r²SCAN+rVV10 run on MgCu5 in R32, (10-10) facet, 3.9 Å film finished: surface energy σ = 1.76 J m⁻²
hybrid DFT (HSE06) run on BeNa2SiSe4 in I-4 finished: electron effective mass m* = 0.25 m_0
DFT (r2SCAN) run on In2BiSbTe4 in P2/m, V_In[0] center (site 2 of 2), 32-atom cell finished: average outward movement of the atoms coordinating the defect site = -0.012 Å, maximum host-atom displacement = 0.101 Å
PET-OMAD-S (machine-learned potential) run on SrRhZn in P4/nmm, (100) facet, 6.7 Å film finished: surface energy σ = 0.90 J m⁻²
DFT-PBEsol run on LaPtAs in P-6m2 finished: average DOS within approximately ±0.2 eV of the Fermi level = 0.382 states/eV per atom, ⟨v_F⟩ = 3.598 10⁵ m/s, arithmetic mean of the Voigt and Reuss shear moduli = 44.39 GPa, Young's modulus (Voigt–Reuss–Hill average) = 117.8 GPa, stiffness matrix element C11 = 210.4 GPa, stiffness matrix element C12 = 130.9 GPa
HSE12s run on Ti2TaNi2Al5 in P4/mbm finished: calculated band gap = 0.00 eV
r²SCAN+D3(BJ) run on Sb2SeTe2 in C2/m, sheet, 2 layers finished: electron effective mass m* = 0.12 m_0
WC run on Co3Al in Fm-3m, (110) facet, 5.9 Å film finished: magnetic moment per atom = 1.00 μ_B/atom
DFT (r2SCAN) run on ThCr2Si2-type GdIr2Si2, (100) facet, 6.1 Å film (remark: not the ground state) finished: average DOS within approximately ±0.2 eV of the Fermi level = 0.534 states/eV per atom, spin polarization near the Fermi level = 20.44 %, largest local magnetic moment (spin contribution) = 7.196 μB
DFT (r2SCAN) run on TiFeCoGa in F-43m, (110) facet, 4.1 Å film (remark: doubtful) finished: average nearest-neighbor distance = 2.394 Å, slab thickness between the outermost nuclei = 2.463 Å, shortest interatomic distance = 2.371 Å
DFT (r2SCAN) run on SrCu in Pnma, V_Cu[0] center (site 1 of 2), 32-atom cell finished: average DOS within approximately ±0.4 eV of the Fermi level = 0.554 states/eV per atom
HSE12s run on Sr2Ag2NiO2Se2 in I4/mmm, Sr_i[0] center, 36-atom cell (remark: doubtful: the run may have ended in a false, metastable or unconverged electronic or spin state) finished: total spin moment per cell = 2.08 μB, largest local magnetic moment (spin contribution) = 1.619 μB
DFT-PBEsol run on ScNbO4 in Pnc2, Hf_Nb center, 1 in 4 finished: total spin moment per cell = 1 μB, largest local magnetic moment (spin contribution) = 0.189 μB
HSE12 run on Nb5CrMn4 in P4/mmm, (110) surface, 6.4 Å film finished: average DOS within approximately ±0.2 eV of the Fermi level = 0.407 states/eV per atom, spin polarization near the Fermi level = -19.45 %, largest local magnetic moment (spin contribution) = 3.773 μB
DD-RSH-CAM run on Cd3Zn3S2Se4 in P3m1, neutral Se-on-S antisite (next to 4 Cd), 48-atom cell finished: calculated max. energy gap near E_F = 2.261 eV, calculated E_LUMO − E_HOMO = 2.261 eV
vdW-DF-cx run on HfTi2SiC4 in P3m1, In_Ti center (site 1 of 2), 1 in 8 (remark: doubtful: the moment doesn't fit the electron count, so bands are partly filled on this k-mesh) finished: total spin moment per cell = 0.629 μB, largest local magnetic moment (spin contribution) = 0.092 μB
PBEsol+D3 run on K2TeI4 in I4/mmm, V_K[0] center, 28-atom cell, from the pure elements finished: defect formation enthalpy ΔH_f = 3.76 eV
PET-MAD-S 1.6 (machine-learned potential) run on RbNa2As in Pmmn (remark: doubtful: it relaxed to a cell whose proportions differ from the given one's by over 8%) finished: formation energy = -0.50 eV atom⁻¹
DFT (r2SCAN) run on ZrInSb2 in Amm2, (010) surface, 4.0 Å film finished: surface energy σ = 0.76 J m⁻²
HSEsol run on Hf2In in P21/m finished: average DOS within approximately ±0.4 eV of the Fermi level = 0.545 states/eV per atom
PET-OMat-S (machine-learned potential) run on Sn4Ge9Si3 in P1, In_Ge center (site 7 of 9), 1 in 18 finished: substitution energy E_sub = 0.61 eV
hybrid DFT (HSE06) run on CoCuAl2 in Fm-3m, (110) surface, 10.2 Å film finished: average DOS within approximately ±0.2 eV of the Fermi level = 0.410 states/eV per atom
WC run on Fe13Si2 in C2/m finished: magnetic moment per atom = 1.73 μ_B/atom
r²SCAN+SOC run on Zr2Pd9Zn in P4/mmm, Ta_Zr center, 1 in 4 (remark: doubtful: it includes the strain energy of another functional's geometry) finished: substitution energy E_sub = 1.24 eV
hybrid DFT (HSE06) run on Hf2BTe in R-3m, Te_B[0] center, 28-atom cell, from the pure elements (remark: doubtful: it includes the strain energy of another functional's geometry) finished: defect formation enthalpy ΔH_f = 0.94 eV
hybrid DFT (HSE06) run on Nb6Mo5Ge in Immm, (001) surface, 13.5 Å film finished: calculated band gap = 0.00 eV
DFT-PBEsol run on TiVAl2 in P4/mmm, (110) facet, 5.8 Å film finished: calculated band gap = 0.00 eV
rev-vdW-DF2 run on VCu2 in P6/mmm finished: average DOS within approximately ±0.2 eV of the Fermi level = 0.397 states/eV per atom, ⟨v_F⟩ = 3.743 10⁵ m/s
DFT-PBEsol run on In3Al2P3Sb2 in Cm, (010) facet, 8.4 Å film finished: ionization potential = 5.17 eV
PET-OMat-S (machine-learned potential) run on SnSi7Ge8 in P-42m, neutral Si vacancy (site 3 of 4), 32-atom cell, from the pure elements finished: defect formation enthalpy ΔH_f = 1.98 eV
DFT (r2SCAN) run on scheelite-type CaMoO4 in I41/a, Fe substituting for Ca, 1 in 4 finished: total spin moment per cell = 4 μB, largest local magnetic moment (spin contribution) = 3.674 μB
r²SCAN+rVV10 run on ScZrTiNbC4 in Imma finished: volume per atom = 11.6 Å³/atom